With r²SCAN with semicore states, we obtain for an O atom (bonded to 1 In and 2 Ga at 1.84 to 2.14 Å) in non-crystalline In–Ga–Zn oxide with [In]:[Ga]:[Zn] = 1:4:1 (quenched sample no. 8, free of defects) (remark: such values missed their lab check; a learned potential made the glass) a ¹⁷O NMR quadrupolar coupling parameter C_Q of 5.30 MHz.

With r2SCAN meta-GGA, we obtain for an O atom (bonded to 2 In and 1 Zn; 2.91 Å from the defect) at an O vacancy with one H 2.6 Å away (charge -1; as H on metal; the missing O was bonded to 3 In; the metals nearest to the vacant site are In at 1.5 Å, In at 2.0 Å, In at 2.3 Å, Ga at 3.1 Å and Zn at 3.2 Å) in amorphous In-Ga-Zn oxide (In:Ga:Zn = 2:3:1) (remark: such values missed their lab check; a learned potential made the glass; metals trap two of the electrons, and in HSE06 such forms are almost never as stable as charge +1) a ¹⁷O NMR quadrupolar coupling parameter C_Q of 5.14 MHz and an asymmetry parameter of the nuclear quadrupole interaction of 0.80.

Calculations on an O atom (bonded to 2 Ga and 1 Zn; 3.81 Å from the defect) (the lower in coupling of 2 such) at an O vacancy with one H 3.8 Å away (charge -1; as H on metal; the missing O was bonded to 3 Ga; the metals nearest to the vacant site are Ga at 1.4 Å, In at 2.1 Å, Zn at 2.4 Å, Ga at 3.3 Å and Ga at 3.4 Å) in amorphous In-Ga-Zn oxide (In:Ga:Zn = 1:3:2) with HSE06 on r²SCAN geometries (remark: such values missed their lab check; a learned potential made the glass; metals trap two of the electrons, and in HSE06 such forms are almost never as stable as charge +1) yield a ¹⁷O NMR quadrupolar coupling parameter C_Q of -6.40 MHz.

With HSE06 on r²SCAN geometries, we obtain for an O atom (bonded to 4 In; 3.37 Å from the defect) at an O vacancy holding one H (charge +1; as H on metal; the missing O was bonded to 2 In and 2 Zn; nearest metals Zn at 1.9 Å, In at 2.1 Å, Zn at 2.6 Å, In at 3.0 Å and In at 3.6 Å) in amorphous indium zinc oxide with an atomic In:Zn ratio of 1:1 (remark: such values missed their lab check; a learned potential made the glass) a ¹⁷O NMR quadrupolar coupling parameter C_Q of -2.67 MHz.

Calculations on an O atom (bonded to 4 In; 3.91 Å from the defect) at interstitial H (charge -1; as H on metal; nearest metals In at 1.9 Å, In at 2.0 Å, In at 2.9 Å, In at 3.3 Å and In at 3.4 Å) in non-crystalline In2O3 with LAK on r²SCAN geometries (remark: such values missed their lab check; a learned potential made the glass; the structure isn't a minimum in HSE06; usually not the lowest form at this charge) yield a ¹⁷O NMR quadrupolar coupling parameter C_Q of 1.97 MHz.

With r²SCAN with semicore states, we obtain for an O atom (bonded to 2 In, 1 Ga and 1 Zn at 1.95 to 2.28 Å) in non-crystalline In–Ga–Zn oxide with [In]:[Ga]:[Zn] = 3:2:1 (quenched sample no. 3, free of defects) (remark: such values missed their lab check; a learned potential made the glass) a ¹⁷O NMR quadrupolar coupling parameter C_Q of 1.44 MHz.

With r2SCAN meta-GGA, we obtain for an O atom (of a hydroxyl; neighbours Zn at 2.04 Å (which has 4 O), Zn at 2.13 Å (4 O), Zn at 2.17 Å (5 O); H at 0.975 Å; 0.97 Å from the defect) at interstitial H (charge +1; as a hydroxyl; nearest metals Zn at 2.4 Å, Zn at 2.4 Å, Zn at 2.5 Å, Zn at 2.8 Å and Zn at 2.8 Å) in amorphous In-Zn oxide (In:Zn = 1:5) (remark: such values missed their lab check; a learned potential made the glass) a ¹⁷O NMR quadrupolar coupling parameter C_Q of -5.69 MHz and an asymmetry parameter of the nuclear quadrupole interaction of 0.36.

Calculations on an O atom (bonded to 2 In and 2 Zn at 2.03 to 2.25 Å) (the lower in coupling of 2 such) in amorphous indium zinc oxide with an atomic In:Zn ratio of 5:1 (quenched sample no. 5, free of defects) with r²SCAN with semicore states (remark: such values missed their lab check; a learned potential made the glass) yield a ¹⁷O NMR quadrupolar coupling parameter C_Q of 2.25 MHz.